Simulation summary

At the DFT (PBEsol) level, Ti2CSi(0 1 0) surface in Pmc21 (film thickness 14.1 Å) shows an average distance from each atom to its closest neighbor of 2.178 Å, a distance between the top and bottom atomic planes of the slab of 13.15 Å and a shortest interatomic distance d_min of 2.041 Å.
According to DFT-LDA, a (0001) slab of W-Co-Al compound WCoAl in P3112 (film thickness 6.4 Å) has an average distance from each atom to its closest neighbor of 2.428 Å, a distance between the top and bottom atomic planes of the slab of 5.238 Å and a shortest interatomic distance d_min of 2.326 Å.
At the DFT (PBE) level, a (0001) slab of SnO2 (tin oxide) in P3221 (film thickness 6.4 Å) shows an average distance from each atom to its closest neighbor of 1.995 Å, a distance between the top and bottom atomic planes of the slab of 2.996 Å and a shortest interatomic distance d_min of 1.943 Å.
At the DFT (PBEsol) level, a (1 0 0) slab of Ni-Fe compound NiFe in Pmmn (film thickness 7.5 Å) shows an average distance from each atom to its closest neighbor of 2.388 Å, a distance between the top and bottom atomic planes of the slab of 6.131 Å and a shortest interatomic distance d_min of 2.356 Å.